formula & symmetry & system & functional & remark & result \\
\hline
Pd$_{5}$Au & C2/m & neutral Pd vacancy defect (Vac$_\text{Pd}$) (site 3 of 3), 36-atom cell & HISS & - & density of states within about 0.4 eV of the Fermi energy 0.992 states/eV per atom \\
TaNbMo$_{4}$P$_{6}$ & P$\bar{6}$m2 & Sb-for-P substitution (Sb$_\text{P}$) (next to 3 Mo and 3 Ta), 1 in 18 & PET-OMat-S (machine-learned potential) & - & energy of substitution 2.65 eV \\
YMnSiN & - & (100) film, about 7 Å thick (on the ordered crystal's own axes), with Fe for the outermost Mn & HSE06 & doubtful & work function 3.61 eV \\
ZrIn$_{2}$Ga & I4/mmm & (100) slab, 8.2 Å film & PET-OMAD-S (machine-learned potential) & - & E$_{surf}$ 1.29 J/m^2 \\
LaCoSnN & P4/nmm & - & r2SCAN & - & calculated energy band gap 0.00 eV \\
LaPtPdIn & R3m & - & rev-vdW-DF2 & doubtful: it includes the strain energy of another functional's geometry & E$_{form}$ -0.81 eV atom⁻¹ \\
BeCd$_{2}$HgTe$_{4}$ & I$\bar{4}$2m & - & r2SCAN & - & m$_{h}$* (harmonic average over directions) 0.215 mₑ; arithmetic mean of the Voigt and Reuss shear moduli 18.40 GPa; polycrystalline Young's modulus (Hill) 48.51 GPa; C$_{11}$ 59.97 GPa; C$_{12}$ 36.50 GPa; C$_{13}$ 36.73 GPa \\
Nb2Pt & I4/mcm & (101) surface, 12.0 Å film & HSE06 & doubtful: it includes the strain energy of another functional's geometry & E$_{surf}$ 2.61 J/m^2 \\
TaNb$_{3}$As$_{2}$P$_{2}$ & P1 & W-for-Nb substitution (W$_\text{Nb}$) (next to 2 As and 4 P), 1 in 9 & PBEsol & - & energy of substitution 1.29 eV \\
ordered ZnS$_{0.875}$Se$_{0.125}$ & P$\bar{4}$m2 & In-for-Zn substitution (In$_\text{Zn}$) (site 3 of 4), 6.25% In & r2SCAN & doubtful: the moment doesn't fit the electron count, so bands are partly filled on this k-mesh & M$_{tot}$ per cell 0.750 Bohr magnetons; maximum spin magnetic moment on a single atom 0.190 Bohr magnetons \\
HfTi$_{2}$GeO$_{8}$ & Cm & In-for-Ti substitution (In$_\text{Ti}$) (5-fold site), 1 in 6 & AM05 & doubtful: it includes the strain energy of another functional's geometry & energy of substitution 6.49 eV \\
IrPd$_{2}$Sn$_{4}$ & R$\bar{3}$m & - & PBEsol & - & E$_{form}$ -0.39 eV atom⁻¹ \\